Calculated properties

r2SCAN+rVV10 gives a vacuum-separated ZrO2 (010) slab containing 2 cation layers and constructed from the monoclinic structure (space group P21/c) (nothing adsorbed on either face) (remark: not checked against measurements; it may have no barrier to the lower form; only metastable) an avg. O bond length (O CN = 2, higher-E_vac side) of 2.03 angstrom, an average Bader charge of O bonded to 2 cations at the surface with the higher vacuum level of -1.27 e, an avg. O bond length (O CN = 3, higher-E_vac side) of 2.17 angstrom and an average Bader charge of O bonded to 3 cations at the surface with the higher vacuum level of -1.34 e.
r2SCAN+rVV10 gives a suspended 4-cation-layer-thick membrane cut parallel to the (110) plane of polar orthorhombic HfO2 (Pmn2_1) (Miller indices referred to a 3.4 × 5.1 × 3.8 Å cell, clean surface) (remark: not checked against measurements) an average bond length of 2-fold coordinated surface O of 2.03 angstrom, a Bader partial charge averaged over surface oxygen atoms bridging 2 cations of -1.29 e, an average bond length of 3-fold coordinated surface O of 2.14 angstrom, a Bader partial charge averaged over surface oxygen atoms bridging 3 cations of -1.34 e, an average bond length of 4-fold coordinated surface O of 2.19 angstrom and a Bader partial charge averaged over surface oxygen atoms bridging 4 cations of -1.34 e.
r2SCAN+rVV10 predicts that a free-standing (010) film of 6 cation layers cut from non-polar orthorhombic (Pbcn) Hf0.5Zr0.5O2 (indexed on a 4.9 × 5.7 × 5.2 Å cell, Hf and Zr in alternate planes, with 2 H2O taken up on each face per 26 Å² cell) (remark: not checked against measurements; it may have no barrier to the lower form; sensitive to the arrangement of H; only metastable) has an avg. O bond length (O CN = 2, higher-E_vac side) of 2.00 angstrom, an average Bader charge of O bonded to 2 cations at the surface with the higher vacuum level of -1.28 e, an avg. O bond length (O CN = 3, higher-E_vac side) of 2.11 angstrom, an average Bader charge of O bonded to 3 cations at the surface with the higher vacuum level of -1.34 e, an average bond distance d_avg on the higher-vacuum-level face for OH coordinated by 1 cation of 2.10 angstrom and an average partial charge (Bader) on OH attached to 1 cation on the face where the vacuum level is higher of -0.70 e.